Relaxed structures from a DFT study of these cases:
- tricarbonyl(trimethylenemethane)ruthenium adsorbed on a full inhibitor layer of p-toluidine (bound by toluidine → C7H8N* + ½ H2; 5.6 per nm²) on bare TiN(100)
- the reaction Ru(tmm)(CO)3 → Ru(tmm)(CO)2* + CO* (Ru(tmm)(CO)3 = tricarbonyl(trimethylenemethane)ruthenium) at a full inhibitor layer of p-toluidine (bound by toluidine → C7H8N* + ½ H2; 5.6 per nm²) on bare TiN(100)
- tricarbonyl(trimethylenemethane)ruthenium adsorbed on a full inhibitor layer of p-toluidine (bound by toluidine → C7H8N* + ½ H2; 5.6 per nm²), less one molecule per cell, on bare TiN(100)
- the reaction Ru(tmm)(CO)3 → Ru(tmm)(CO)2* + CO* (Ru(tmm)(CO)3 = tricarbonyl(trimethylenemethane)ruthenium) at a full inhibitor layer of p-toluidine (bound by toluidine → C7H8N* + ½ H2; 5.6 per nm²), less one molecule per cell, on bare TiN(100)
- the reaction [C7H8N]* + Ru(tmm)(CO)3 → [C7H8N]Ru(tmm)(CO)2* + CO (Ru(tmm)(CO)3 = tricarbonyl(trimethylenemethane)ruthenium) at a full inhibitor layer of p-toluidine (bound by toluidine → C7H8N* + ½ H2; 5.6 per nm²), less one molecule per cell, on bare TiN(100)

They can include metastable forms and reference structures, such as a clean host or a free molecule. Learned potentials proposed many of the starting structures, and made any amorphous part.

A slab (C70H78N89O3RuTi80), relaxed in r2SCAN+rVV10 with the first 80 atoms held:
321
Lattice="13.3585 0 0 0 13.3585 0 0 0 32.5" pbc="T T F"
N 0 0 6
N 6.679 0 6
Ti 4.676 0.668 6
Ti 11.355 0.668 6
N 2.672 1.336 6
N 9.351 1.336 6
Ti 0.668 2.004 6
Ti 7.347 2.004 6
N 5.343 2.672 6
N 12.023 2.672 6
Ti 3.34 3.34 6
Ti 10.019 3.34 6
N 1.336 4.008 6
N 8.015 4.008 6
Ti 6.011 4.676 6
Ti 12.691 4.676 6
N 4.008 5.343 6
N 10.687 5.343 6
Ti 2.004 6.011 6
Ti 8.683 6.011 6
N 0 6.679 6
N 6.679 6.679 6
Ti 4.676 7.347 6
Ti 11.355 7.347 6
N 2.672 8.015 6
N 9.351 8.015 6
Ti 0.668 8.683 6
Ti 7.347 8.683 6
N 5.343 9.351 6
N 12.023 9.351 6
Ti 3.34 10.019 6
Ti 10.019 10.019 6
N 1.336 10.687 6
N 8.015 10.687 6
Ti 6.011 11.355 6
Ti 12.691 11.355 6
N 4.008 12.023 6
N 10.687 12.023 6
Ti 2.004 12.691 6
Ti 8.683 12.691 6
Ti 0 0 8.112
Ti 6.679 0 8.112
N 4.676 0.668 8.112
N 11.355 0.668 8.112
Ti 2.672 1.336 8.112
Ti 9.351 1.336 8.112
N 0.668 2.004 8.112
N 7.347 2.004 8.112
Ti 5.343 2.672 8.112
Ti 12.023 2.672 8.112
N 3.34 3.34 8.112
N 10.019 3.34 8.112
Ti 1.336 4.008 8.112
Ti 8.015 4.008 8.112
N 6.011 4.676 8.112
N 12.691 4.676 8.112
Ti 4.008 5.343 8.112
Ti 10.687 5.343 8.112
N 2.004 6.011 8.112
N 8.683 6.011 8.112
Ti 0 6.679 8.112
Ti 6.679 6.679 8.112
N 4.676 7.347 8.112
N 11.355 7.347 8.112
Ti 2.672 8.015 8.112
Ti 9.351 8.015 8.112
N 0.668 8.683 8.112
N 7.347 8.683 8.112
Ti 5.343 9.351 8.112
Ti 12.023 9.351 8.112
N 3.34 10.019 8.112
N 10.019 10.019 8.112
Ti 1.336 10.687 8.112
Ti 8.015 10.687 8.112
N 6.011 11.355 8.112
N 12.691 11.355 8.112
Ti 4.008 12.023 8.112
Ti 10.687 12.023 8.112
N 2.004 12.691 8.112
N 8.683 12.691 8.112
Ti 11.348 0.65 10.246
Ti 4.68 0.668 10.235
N 9.35 1.337 10.242
Ti 0.66 2.004 10.227
Ti 7.351 2.022 10.235
N 5.342 2.673 10.237
Ti 3.337 3.329 10.239
Ti 10.037 3.332 10.236
N 1.338 4.007 10.238
Ti 5.996 4.679 10.224
Ti 12.693 4.673 10.226
N 10.689 5.342 10.236
Ti 2.007 6.012 10.241
Ti 8.671 5.967 10.222
N 6.679 6.679 10.229
Ti 11.394 7.338 10.213
Ti 4.676 7.352 10.228
N 2.672 8.017 10.239
N 9.352 8.013 10.243
Ti 0.669 8.687 10.241
Ti 7.312 8.693 10.214
N 12.024 9.351 10.237
Ti 3.338 10.02 10.234
Ti 10.036 10.054 10.221
N 8.015 10.687 10.234
Ti 12.706 11.346 10.244
Ti 6.009 11.355 10.234
N 4.006 12.025 10.238
Ti 2.003 12.697 10.23
Ti 8.667 12.698 10.225
N 13.356 13.357 10.24
N 6.676 0.005 10.254
N 2.672 1.336 10.257
N 12.021 2.666 10.255
N 8.017 4.002 10.255
N 4.003 5.344 10.257
N 0.011 6.678 10.256
N 5.338 9.356 10.253
N 1.338 10.687 10.26
N 10.687 12.026 10.264
Ti 9.356 1.338 12.238
Ti 5.338 2.669 12.232
Ti 1.346 4.007 12.229
Ti 10.692 5.34 12.229
Ti 6.681 6.688 12.221
Ti 2.676 8.013 12.237
Ti 9.358 8.011 12.207
Ti 12.029 9.344 12.237
Ti 8.007 10.676 12.222
Ti 4.013 12.024 12.228
Ti 13.346 13.349 12.232
N 4.682 0.667 12.335
N 0.655 2.007 12.293
N 7.348 2.028 12.32
N 10.04 3.335 12.347
N 6.003 4.684 12.29
N 12.694 4.684 12.3
N 2.025 6.002 12.35
N 8.692 6.007 12.335
N 4.68 7.371 12.302
N 11.338 7.356 12.327
N 0.669 8.672 12.339
N 7.368 8.674 12.338
N 3.334 10.025 12.322
N 10.015 9.994 12.331
N 6.009 11.347 12.335
N 2.003 12.702 12.308
N 8.663 12.7 12.296
N 11.345 0.644 12.355
N 3.334 3.324 12.353
N 12.705 11.347 12.359
Ti 6.683 0.029 12.541
Ti 8.005 4.029 12.539
Ti 4.032 5.366 12.544
Ti 13.329 6.684 12.535
Ti 10.64 12.004 12.538
Ti 2.642 1.335 12.563
Ti 12.036 2.691 12.557
Ti 5.345 9.365 12.565
Ti 1.348 10.706 12.583
H 7.922 6.688 14.368
N 6.827 0.1 14.481
N 2.435 1.164 14.509
N 12.293 2.688 14.492
N 7.859 4.002 14.509
N 4.351 5.456 14.482
N 13.193 6.547 14.484
H 2.32 7.231 14.536
H 12.576 9.192 14.544
N 5.335 9.267 14.514
N 1.591 10.736 14.53
N 10.333 11.753 14.491
H 5.006 2.139 14.563
H 2.183 3.853 14.636
H 4.691 11.896 14.641
H 10.189 1.072 14.669
H 13.032 2.025 14.722
H 10.516 4.72 14.726
H 10.37 10.766 14.731
H 12.931 12.522 14.714
H 2.447 0.178 14.77
H 5.126 4.856 14.758
H 0.028 5.594 14.789
H 5.491 8.299 14.793
H 2.379 10.136 14.774
H 7.5 12.76 14.79
H 7.789 3.049 14.862
C 7.772 6.287 15.364
C 5.493 1.886 15.505
C 7.743 4.893 15.55
C 2.861 7.113 15.472
C 12.435 8.648 15.478
C 9.973 0.538 15.593
C 6.405 0.823 15.571
C 2.216 1.933 15.633
C 2.073 3.329 15.584
C 11.879 3.316 15.646
C 3.914 6.19 15.561
C 12.799 7.295 15.565
C 5.132 10.031 15.644
C 4.758 11.382 15.597
C 10.026 12.492 15.611
C 10.952 4.365 15.658
C 1.103 11.333 15.675
C 0.06 12.274 15.655
H 7.801 8.231 16.251
C 7.74 7.163 16.44
H 1.53 8.417 16.504
H 11.87 10.425 16.516
H 4.363 3.347 16.573
C 2.371 7.745 16.605
C 12.077 9.368 16.611
H 9.728 2.344 16.705
C 5.084 2.546 16.655
C 1.911 4.069 16.744
H 1.812 5.144 16.674
H 4.226 13.135 16.686
H 12.126 0.182 16.783
C 6.862 0.461 16.848
C 9.779 1.263 16.759
H 9.897 5.801 16.825
C 4.48 5.992 16.834
C 4.519 12.096 16.759
C 12.931 12.821 16.832
C 2.157 1.332 16.902
H 13.131 2.111 16.898
C 12.389 2.898 16.885
C 7.631 4.438 16.88
C 10.553 4.943 16.852
H 5.313 5.31 16.927
C 12.812 6.725 16.851
C 5.277 9.455 16.917
H 9.755 10.78 16.893
C 1.635 10.998 16.933
C 9.793 11.864 16.852
H 7.519 12.965 16.927
H 2.232 0.255 16.97
H 13.119 5.692 16.952
H 5.538 8.407 16.98
H 2.458 10.298 16.982
H 7.623 3.371 17.061
C 7.632 6.704 17.752
C 5.561 2.194 17.917
C 7.56 5.322 17.941
C 2.894 7.501 17.874
C 12.062 8.784 17.876
C 9.676 0.638 18.002
C 6.464 1.135 17.983
C 1.887 3.47 18.005
C 3.974 6.621 17.956
C 12.454 7.448 17.968
C 4.648 11.516 18.021
C 9.668 12.605 18.015
C 2.009 2.084 18.054
C 11.96 3.461 18.07
C 11.015 4.483 18.086
C 5.044 10.181 18.071
C 1.129 11.541 18.1
C 0.087 12.465 18.08
H 7.365 8.662 18.586
H 6.861 0.827 18.945
H 4.755 3.914 18.921
H 7.468 4.928 18.949
H 4.435 6.427 18.922
H 12.492 6.971 18.941
C 7.631 7.656 18.907
H 1.349 8.589 18.884
H 11.233 10.507 18.86
H 1.966 1.574 19.012
H 12.387 3.111 19.005
H 5.143 9.683 19.031
H 1.568 11.248 19.049
H 9.526 12.091 18.958
H 8.934 2.326 19.103
H 0.916 5.035 19.114
C 2.334 8.171 19.091
C 11.712 9.561 19.11
H 3.678 13.118 19.075
H 12.808 0.801 19.235
C 5.129 2.917 19.156
C 1.707 4.291 19.246
H 10.195 6.104 19.237
C 9.535 1.429 19.266
C 4.361 12.289 19.272
C 12.914 13.077 19.34
C 10.552 5.083 19.378
H 8.619 7.711 19.376
H 2.979 8.989 19.428
H 2.618 4.843 19.495
H 10.508 1.762 19.64
H 11.921 12.69 19.591
H 4.322 2.383 19.668
H 6.928 7.347 19.685
H 12.606 9.8 19.696
H 5.273 12.728 19.689
H 9.727 4.51 19.815
H 11.046 8.985 19.761
H 7.153 10.928 19.83
H 5.956 3.011 19.864
H 2.246 7.47 19.925
H 8.837 10.203 19.935
H 3.921 11.649 20.042
H 9.066 0.834 20.054
H 1.451 3.662 20.101
H 11.355 5.098 20.12
H 0.218 12.876 20.185
C 8.028 10.72 20.436
C 8.341 11.587 21.53
O 4.771 8.942 21.749
H 6.307 12.326 21.695
H 10.274 10.663 21.867
C 5.824 9.282 22.044
O 9.035 7.218 22.122
C 7.211 12.093 22.244
C 8.47 8.205 22.254
C 9.436 11.159 22.343
Ru 7.587 9.887 22.462
H 7.377 12.656 23.155
H 9.655 11.702 23.254
C 7.431 9.816 24.37
O 7.334 9.806 25.509

A slab (C70H78N89O3RuTi80), relaxed in r2SCAN+rVV10 with the first 80 atoms held:
321
Lattice="13.3585 0 0 0 13.3585 0 0 0 32.5" pbc="T T F"
N 0 0 6
N 6.679 0 6
Ti 4.676 0.668 6
Ti 11.355 0.668 6
N 2.672 1.336 6
N 9.351 1.336 6
Ti 0.668 2.004 6
Ti 7.347 2.004 6
N 5.343 2.672 6
N 12.023 2.672 6
Ti 3.34 3.34 6
Ti 10.019 3.34 6
N 1.336 4.008 6
N 8.015 4.008 6
Ti 6.011 4.676 6
Ti 12.691 4.676 6
N 4.008 5.343 6
N 10.687 5.343 6
Ti 2.004 6.011 6
Ti 8.683 6.011 6
N 0 6.679 6
N 6.679 6.679 6
Ti 4.676 7.347 6
Ti 11.355 7.347 6
N 2.672 8.015 6
N 9.351 8.015 6
Ti 0.668 8.683 6
Ti 7.347 8.683 6
N 5.343 9.351 6
N 12.023 9.351 6
Ti 3.34 10.019 6
Ti 10.019 10.019 6
N 1.336 10.687 6
N 8.015 10.687 6
Ti 6.011 11.355 6
Ti 12.691 11.355 6
N 4.008 12.023 6
N 10.687 12.023 6
Ti 2.004 12.691 6
Ti 8.683 12.691 6
Ti 0 0 8.112
Ti 6.679 0 8.112
N 4.676 0.668 8.112
N 11.355 0.668 8.112
Ti 2.672 1.336 8.112
Ti 9.351 1.336 8.112
N 0.668 2.004 8.112
N 7.347 2.004 8.112
Ti 5.343 2.672 8.112
Ti 12.023 2.672 8.112
N 3.34 3.34 8.112
N 10.019 3.34 8.112
Ti 1.336 4.008 8.112
Ti 8.015 4.008 8.112
N 6.011 4.676 8.112
N 12.691 4.676 8.112
Ti 4.008 5.343 8.112
Ti 10.687 5.343 8.112
N 2.004 6.011 8.112
N 8.683 6.011 8.112
Ti 0 6.679 8.112
Ti 6.679 6.679 8.112
N 4.676 7.347 8.112
N 11.355 7.347 8.112
Ti 2.672 8.015 8.112
Ti 9.351 8.015 8.112
N 0.668 8.683 8.112
N 7.347 8.683 8.112
Ti 5.343 9.351 8.112
Ti 12.023 9.351 8.112
N 3.34 10.019 8.112
N 10.019 10.019 8.112
Ti 1.336 10.687 8.112
Ti 8.015 10.687 8.112
N 6.011 11.355 8.112
N 12.691 11.355 8.112
Ti 4.008 12.023 8.112
Ti 10.687 12.023 8.112
N 2.004 12.691 8.112
N 8.683 12.691 8.112
Ti 11.348 0.649 10.246
Ti 4.681 0.667 10.236
N 9.35 1.336 10.242
Ti 0.66 2.004 10.227
Ti 7.351 2.021 10.235
N 5.342 2.672 10.237
Ti 3.337 3.328 10.239
Ti 10.038 3.331 10.236
N 1.338 4.006 10.237
Ti 5.996 4.679 10.225
Ti 12.693 4.671 10.226
N 10.689 5.342 10.236
Ti 2.008 6.011 10.241
Ti 8.671 5.967 10.223
N 6.68 6.678 10.229
Ti 11.394 7.338 10.214
Ti 4.677 7.353 10.228
N 2.672 8.017 10.239
N 9.352 8.012 10.243
Ti 0.669 8.687 10.241
Ti 7.312 8.692 10.215
N 12.024 9.351 10.237
Ti 3.339 10.02 10.234
Ti 10.037 10.053 10.222
N 8.016 10.686 10.234
Ti 12.705 11.345 10.245
Ti 6.009 11.354 10.234
N 4.006 12.025 10.238
Ti 2.004 12.697 10.231
Ti 8.667 12.697 10.225
N 13.356 13.356 10.24
N 6.676 0.005 10.253
N 2.672 1.336 10.256
N 12.021 2.665 10.255
N 8.018 4.001 10.255
N 4.003 5.344 10.256
N 0.011 6.677 10.255
N 5.338 9.356 10.254
N 1.338 10.687 10.259
N 10.687 12.026 10.264
Ti 9.357 1.337 12.237
Ti 5.339 2.668 12.232
Ti 1.346 4.005 12.229
Ti 10.693 5.339 12.229
Ti 6.681 6.687 12.221
Ti 2.676 8.013 12.236
Ti 9.359 8.01 12.207
Ti 12.029 9.343 12.239
Ti 8.006 10.675 12.221
Ti 4.014 12.023 12.229
Ti 13.346 13.348 12.233
N 4.682 0.666 12.336
N 0.655 2.007 12.295
N 7.348 2.027 12.319
N 10.04 3.334 12.346
N 6.004 4.683 12.291
N 12.694 4.682 12.299
N 2.025 6.002 12.348
N 8.692 6.007 12.336
N 4.681 7.371 12.302
N 11.339 7.354 12.327
N 0.67 8.672 12.337
N 7.368 8.674 12.34
N 3.336 10.024 12.324
N 10.015 9.993 12.332
N 6.01 11.345 12.335
N 2.003 12.702 12.309
N 8.664 12.699 12.296
N 11.345 0.644 12.357
N 3.334 3.324 12.352
N 12.704 11.346 12.359
Ti 6.684 0.028 12.539
Ti 8.005 4.029 12.537
Ti 4.031 5.367 12.541
Ti 13.332 6.682 12.528
Ti 10.638 12.003 12.541
Ti 2.642 1.335 12.564
Ti 12.035 2.69 12.556
Ti 5.346 9.362 12.568
Ti 1.35 10.706 12.579
H 7.913 6.685 14.369
N 6.828 0.099 14.48
N 2.434 1.173 14.512
N 12.285 2.691 14.493
N 7.856 3.998 14.509
N 4.345 5.461 14.481
N 13.201 6.546 14.479
H 2.32 7.245 14.53
H 12.618 9.197 14.513
N 5.338 9.267 14.521
N 1.587 10.736 14.527
N 10.325 11.755 14.496
H 5.01 2.139 14.551
H 2.173 3.863 14.621
H 4.685 11.891 14.608
H 10.171 1.072 14.668
H 13.021 2.027 14.731
H 10.5 4.719 14.707
H 10.365 10.768 14.737
H 12.939 12.536 14.68
H 2.45 0.19 14.78
H 5.115 4.856 14.761
H 0.036 5.597 14.794
H 5.505 8.304 14.81
H 2.368 10.132 14.78
H 7.498 12.756 14.793
H 7.793 3.044 14.863
C 7.751 6.282 15.363
C 12.439 8.658 15.443
C 5.492 1.887 15.495
C 7.728 4.888 15.548
C 2.86 7.125 15.467
C 12.796 7.304 15.547
C 9.958 0.54 15.594
C 6.403 0.824 15.568
C 2.209 1.95 15.629
C 2.062 3.344 15.571
C 11.867 3.327 15.64
C 10.938 4.375 15.641
C 3.909 6.197 15.558
C 5.121 10.042 15.64
C 4.74 11.389 15.571
C 0.06 12.294 15.627
C 10.018 12.494 15.616
C 1.094 11.345 15.663
H 7.771 8.226 16.252
C 7.709 7.157 16.44
H 1.528 8.431 16.495
H 11.861 10.445 16.455
C 5.078 2.55 16.642
H 4.357 3.351 16.555
H 1.79 5.167 16.648
C 2.368 7.758 16.598
C 12.058 9.387 16.562
H 4.196 13.158 16.627
H 12.131 0.227 16.731
H 9.714 2.348 16.701
C 1.894 4.093 16.727
C 4.488 12.121 16.719
C 6.851 0.462 16.848
C 9.766 1.268 16.757
C 10.532 4.961 16.83
H 9.873 5.816 16.795
C 4.467 5.992 16.833
C 12.791 6.747 16.839
C 12.928 12.858 16.793
C 2.148 1.358 16.904
H 13.12 2.14 16.907
C 12.375 2.922 16.885
C 7.617 4.432 16.878
H 5.291 5.3 16.929
C 5.263 9.487 16.924
H 9.762 10.785 16.908
C 1.608 11.011 16.929
C 9.791 11.869 16.86
H 7.505 12.963 16.931
H 2.223 0.281 16.98
H 13.101 5.717 16.956
H 5.533 8.443 17.009
H 2.423 10.303 16.991
H 7.621 3.365 17.061
C 7.595 6.699 17.751
C 12.012 8.813 17.83
C 5.548 2.198 17.907
C 7.535 5.315 17.939
C 2.888 7.51 17.869
C 12.411 7.481 17.942
C 9.667 0.647 18.003
C 6.447 1.137 17.98
C 1.996 2.117 18.05
C 1.871 3.504 17.991
C 3.958 6.62 17.954
C 4.612 11.563 17.991
C 0.069 12.51 18.049
C 9.664 12.614 18.022
C 11.94 3.493 18.064
C 10.991 4.511 18.069
C 5.018 10.232 18.064
C 1.094 11.568 18.087
H 7.766 8.665 18.588
H 11.496 10.649 18.818
H 6.833 0.828 18.946
H 4.737 3.922 18.896
H 7.445 4.919 18.946
H 4.405 6.409 18.923
H 12.435 7.012 18.921
C 7.525 7.65 18.904
H 1.285 8.448 18.945
H 1.95 1.614 19.012
H 12.364 3.152 19.003
H 1.045 5.191 19.037
C 11.585 9.587 19.041
H 5.124 9.753 19.034
H 1.513 11.272 19.044
H 9.535 12.103 18.97
H 3.736 13.258 18.978
H 8.919 2.335 19.102
C 5.115 2.928 19.141
C 2.337 8.194 19.082
H 12.786 0.867 19.165
C 1.69 4.33 19.228
H 10.161 6.139 19.199
C 4.299 12.357 19.224
C 9.526 1.441 19.265
H 6.52 7.681 19.341
H 2.873 9.13 19.282
C 12.902 13.147 19.298
C 10.521 5.121 19.354
H 10.615 9.229 19.41
H 10.499 1.779 19.636
H 2.645 4.725 19.589
H 11.915 12.762 19.569
H 4.311 2.395 19.66
H 8.21 7.367 19.709
H 5.206 12.683 19.744
H 5.94 3.027 19.849
H 9.698 4.546 19.791
H 7.043 11.197 19.756
H 12.299 9.472 19.862
H 3.711 11.769 19.935
H 1.253 3.74 20.037
H 2.435 7.565 19.97
H 8.696 10.436 19.986
H 9.061 0.847 20.054
H 11.323 5.145 20.097
H 0.21 12.973 20.144
C 7.746 10.715 20.425
C 7.263 9.928 21.517
H 5.334 10.918 21.558
O 6.661 0.997 21.768
H 9.239 9.159 21.976
C 7.16 13.357 22.025
O 10.873 12.477 22.119
C 6.089 10.429 22.159
C 9.773 12.194 22.256
C 8.282 9.445 22.396
Ru 7.944 11.664 22.44
H 5.744 9.947 23.066
H 7.991 8.94 23.309
C 7.838 11.841 24.344
O 7.763 11.907 25.483
